the reaction 1/2 [IrCl3]2(g) + 3 HCOOH(g) → Ir(s) + 3 CO2(g) + 3/2 H2(g) + 3 HCl(g) by rev-vdW-DF2 (remark: this method missed its lab check, putting depositions too far uphill) => electronic reaction energy -1.86 eV, reaction free energy with each gas at 1 bar (200 °C) -4.69 eV, reaction free energy with each gas at 1 bar (300 °C) -5.16 eV, reaction free energy with each gas at 1 bar (400 °C) -5.64 eV
the reaction TaBr5(g) + Si2Cl6(g) + 11/2 H2(g) → TaSi2(s) + 5 HBr(g) + 6 HCl(g) by r2SCAN+rVV10//rev-vdW-DF2 (remark: this method missed its lab check, putting depositions too far uphill) => electronic reaction energy 7.25 eV, reaction free energy with each gas at 1 bar (200 °C) 4.65 eV, reaction free energy with each gas at 1 bar (300 °C) 4.13 eV, reaction free energy with each gas at 1 bar (400 °C) 3.62 eV
reaction MoO2I2(g) + 4 BH3(g) → Mo(s) + 2 BH2OH(g) + 2 BH2I(g) + H2(g) by RPBE//rev-vdW-DF2 (remark: this method missed its lab check, putting depositions too far uphill) => electronic reaction energy -3.11 eV, reaction free energy with each gas at 1 bar (200 °C) -2.89 eV, reaction free energy with each gas at 1 bar (300 °C) -2.88 eV, reaction free energy with each gas at 1 bar (400 °C) -2.88 eV
reaction Ti(CH3)Cl3(g) + 7/2 SiH3N(CH3)2(g) → TiSi2(s) + 7/2 CH3NCH2(g) + 3/2 SiCl2(g) + 13/2 H2(g) + CH4(g) by RPBE//rev-vdW-DF2 (remark: this method missed its lab check, putting depositions too far uphill) => electronic reaction energy 5.29 eV, reaction free energy with each gas at 1 bar (200 °C) -0.18 eV, reaction free energy with each gas at 1 bar (300 °C) -1.15 eV, reaction free energy with each gas at 1 bar (400 °C) -2.13 eV
the reaction 3 Rh(acac)(CO)2(g) + 4 SiH3CH3(g) → Rh3Si4(s) + 3 CH3CCH(g) + 3 CH2CO(g) + 9 CO(g) + 12 H2(g) + CH3(g), acac: acetylacetonate by optB88-vdW//rev-vdW-DF2 (remark: this method missed its lab check, putting depositions too far uphill) => electronic reaction energy 17.70 eV, reaction free energy with each gas at 1 bar (200 °C) 1.48 eV, reaction free energy with each gas at 1 bar (300 °C) -1.37 eV, reaction free energy with each gas at 1 bar (400 °C) -4.23 eV
reaction Co(acac)3(g) + 2 SiH3N(CH3)2(g) → CoSi2(s) + 2 HN(CH3)2(g) + 2 CH3CCH(g) + 3 CH2CO(g) + 3 CO(g) + 11/2 H2(g), acac: acetylacetonate by RPBE//rev-vdW-DF2 (remark: this method missed its lab check, putting depositions too far uphill) => electronic reaction energy 9.67 eV, reaction free energy with each gas at 1 bar (200 °C) -0.67 eV, reaction free energy with each gas at 1 bar (300 °C) -2.53 eV, reaction free energy with each gas at 1 bar (400 °C) -4.39 eV
reaction Co(CH2CHCH2)(CO)3(g) + AlH(CH3)2(g) → CoAl(s) + 5/2 C2H2(g) + 3 CO(g) + 7/2 H2(g) by RPBE//rev-vdW-DF2 (remark: this method missed its lab check, putting depositions too far uphill) => electronic reaction energy 6.94 eV, reaction free energy with each gas at 1 bar (200 °C) 1.86 eV, reaction free energy with each gas at 1 bar (300 °C) 0.98 eV, reaction free energy with each gas at 1 bar (400 °C) 0.09 eV
the reaction NbCl5(g) + 9/2 SiH3CH3(g) → NbSi2(s) + 5/2 SiCl2(g) + 27/4 H2(g) + 9/2 CH3(g) by rev-vdW-DF2 (remark: this method missed its lab check, putting depositions too far uphill) => electronic reaction energy 10.97 eV, reaction free energy with each gas at 1 bar (200 °C) 5.03 eV, reaction free energy with each gas at 1 bar (300 °C) 3.97 eV, reaction free energy with each gas at 1 bar (400 °C) 2.90 eV
reaction Mo((CH3)3CN)2(N(CH3)2)2(g) + 2 SiHCl3(g) + 3 H2(g) → MoSi2(s) + 2 CH3C(CH2)CH3(g) + 2 CH3NCH2(g) + 6 HCl(g) + 2 NH3(g) by RPBE//rev-vdW-DF2 (remark: this method missed its lab check, putting depositions too far uphill) => electronic reaction energy 3.89 eV, reaction free energy with each gas at 1 bar (200 °C) -0.69 eV, reaction free energy with each gas at 1 bar (300 °C) -1.61 eV, reaction free energy with each gas at 1 bar (400 °C) -2.52 eV
reaction Ir(acac)3(g) → Ir(s) + 27/4 C(s) + 3 CO2(g) + 21/4 CH4(g), acac: acetylacetonate by optB88-vdW//rev-vdW-DF2 (remark: this method missed its lab check, putting depositions too far uphill) => electronic reaction energy -4.56 eV, reaction free energy with each gas at 1 bar (200 °C) -9.69 eV, reaction free energy with each gas at 1 bar (300 °C) -10.65 eV, reaction free energy with each gas at 1 bar (400 °C) -11.59 eV
reaction 1/2 TiSi2(s) + SiH2Cl2(g) → 2 Si(s) + 1/2 TiCl4(g) + H2(g) by RPBE//rev-vdW-DF2 (remark: this method missed its lab check, putting depositions too far uphill) => electronic reaction energy -0.13 eV, reaction free energy with each gas at 1 bar (200 °C) -0.35 eV, reaction free energy with each gas at 1 bar (300 °C) -0.39 eV, reaction free energy with each gas at 1 bar (400 °C) -0.43 eV
reaction Rh(cod)Cp(g) + 13/4 chd(g) → Rh(s) + 65/12 C6H6(g) + 21/4 H2(g), chd: 1,3-cyclohexadiene, cod: 1,5-cyclooctadiene by r2SCAN+rVV10//rev-vdW-DF2 (remark: this method missed its lab check, putting depositions too far uphill) => electronic reaction energy -0.28 eV, reaction free energy with each gas at 1 bar (200 °C) -5.23 eV, reaction free energy with each gas at 1 bar (300 °C) -6.04 eV, reaction free energy with each gas at 1 bar (400 °C) -6.86 eV
reaction Ru(tmm)(CO)3(g) + 3 O2(g) → Ru(s) + 2 CO2(g) + 5 CO(g) + 3 H2(g), tmm: trimethylenemethane by RPBE//rev-vdW-DF2 (remark: this method missed its lab check, putting depositions too far uphill) => electronic reaction energy -7.34 eV, reaction free energy with each gas at 1 bar (200 °C) -11.96 eV, reaction free energy with each gas at 1 bar (300 °C) -12.78 eV, reaction free energy with each gas at 1 bar (400 °C) -13.59 eV
the reaction 10/13 Al3Ta(s) + Ta(CH3)3Cl2(g) → 0.4103 Al4C3(s) + 23/13 TaC(s) + 1/3 [AlCl3]2(g) + 9/2 H2(g) by optB88-vdW//rev-vdW-DF2 (remark: this method missed its lab check, putting depositions too far uphill) => electronic reaction energy -2.36 eV, reaction free energy with each gas at 1 bar (200 °C) -4.95 eV, reaction free energy with each gas at 1 bar (300 °C) -5.32 eV, reaction free energy with each gas at 1 bar (400 °C) -5.69 eV
reaction Ti(N(CH3)2)3Cp(g) + 4 Al(CH3)3(g) + 9/2 H2(g) → Al3Ti(s) + AlCp(g) + 3 CH3NCH2(g) + 12 CH4(g) by RPBE//rev-vdW-DF2 (remark: this method missed its lab check, putting depositions too far uphill) => electronic reaction energy -4.63 eV, reaction free energy with each gas at 1 bar (200 °C) -7.37 eV, reaction free energy with each gas at 1 bar (300 °C) -8.03 eV, reaction free energy with each gas at 1 bar (400 °C) -8.65 eV
the reaction Ni(dmap)2(g) + 2 SiH4(g) → NiSi2(s) + 2 CH3CHCHN(CH3)CH3(g) + 3 H2(g) + 2 H2O(g), dmap: 1-dimethylamino-2-propoxide by optB88-vdW//rev-vdW-DF2 (remark: this method missed its lab check, putting depositions too far uphill) => electronic reaction energy -0.75 eV, reaction free energy with each gas at 1 bar (200 °C) -3.92 eV, reaction free energy with each gas at 1 bar (300 °C) -4.56 eV, reaction free energy with each gas at 1 bar (400 °C) -5.19 eV
reaction Mo(s) + MoCl4(g) → 2 MoCl2(s) by r2SCAN+rVV10//rev-vdW-DF2 (remark: this method missed its lab check, putting depositions too far uphill) => electronic reaction energy -2.52 eV, reaction free energy with each gas at 1 bar (200 °C) -1.30 eV, reaction free energy with each gas at 1 bar (300 °C) -1.07 eV, reaction free energy with each gas at 1 bar (400 °C) -0.83 eV
the reaction ScCp2Cl(g) + 4 Al(C2H5)3(g) → Al3Sc(s) + AlCl(g) + 2 CpH(g) + 12 C2H4(g) + 5 H2(g) by rev-vdW-DF2 (remark: this method missed its lab check, putting depositions too far uphill) => electronic reaction energy 13.45 eV, reaction free energy with each gas at 1 bar (200 °C) 2.48 eV, reaction free energy with each gas at 1 bar (300 °C) 0.53 eV, reaction free energy with each gas at 1 bar (400 °C) -1.39 eV
reaction 2 RuH2(PF3)4(g) + Si3H8(g) → Ru2Si3(s) + 8 PF3(g) + 6 H2(g) by RPBE//rev-vdW-DF2 (remark: this method missed its lab check, putting depositions too far uphill) => electronic reaction energy 0.14 eV, reaction free energy with each gas at 1 bar (200 °C) -7.62 eV, reaction free energy with each gas at 1 bar (300 °C) -9.08 eV, reaction free energy with each gas at 1 bar (400 °C) -10.52 eV
the reaction 3/2 RhSi(s) + Rh(C2H4)2Cp(g) → 1/2 Rh5Si3(s) + 23/4 C(s) + 13/4 CH4(g) by r2SCAN+rVV10//rev-vdW-DF2 (remark: this method missed its lab check, putting depositions too far uphill) => electronic reaction energy -5.41 eV, reaction free energy with each gas at 1 bar (200 °C) -6.74 eV, reaction free energy with each gas at 1 bar (300 °C) -7.00 eV, reaction free energy with each gas at 1 bar (400 °C) -7.24 eV
reaction NiSi(s) + SiH4(g) → NiSi2(s) + 2 H2(g) by r2SCAN+rVV10//rev-vdW-DF2 (remark: not checked against measurements) => electronic reaction energy -0.29 eV, reaction free energy with each gas at 1 bar (200 °C) -0.81 eV, reaction free energy with each gas at 1 bar (300 °C) -0.91 eV, reaction free energy with each gas at 1 bar (400 °C) -1.01 eV
reaction Ta(N(CH3)2)5(g) + 3 Al(CH3)3(g) → Al3Ta(s) + 5 CH3NCH2(g) + 2 C2H6(g) + 5 CH4(g) by RPBE//rev-vdW-DF2 (remark: this method missed its lab check, putting depositions too far uphill) => electronic reaction energy -0.75 eV, reaction free energy with each gas at 1 bar (200 °C) -5.69 eV, reaction free energy with each gas at 1 bar (300 °C) -6.65 eV, reaction free energy with each gas at 1 bar (400 °C) -7.60 eV
the reaction RuF5(g) + 7 [Al(CH3)2Cl]2(g) → RuAl2(s) + 5 Al(CH3)2F(g) + 7 Al(CH3)Cl2(g) + 11 CH3(g) by RPBE//rev-vdW-DF2 (remark: this method missed its lab check, putting depositions too far uphill) => electronic reaction energy 13.15 eV, reaction free energy with each gas at 1 bar (200 °C) 0.47 eV, reaction free energy with each gas at 1 bar (300 °C) -1.86 eV, reaction free energy with each gas at 1 bar (400 °C) -4.17 eV
reaction 8/3 CoAl(s) + Co(CO)4(g) → 4/3 Al2O3(s) + 11/3 Co(s) + 4 C(s) by rev-vdW-DF2 (remark: this method missed its lab check, putting depositions too far uphill) => electronic reaction energy -13.16 eV, reaction free energy with each gas at 1 bar (200 °C) -11.29 eV, reaction free energy with each gas at 1 bar (300 °C) -10.92 eV, reaction free energy with each gas at 1 bar (400 °C) -10.54 eV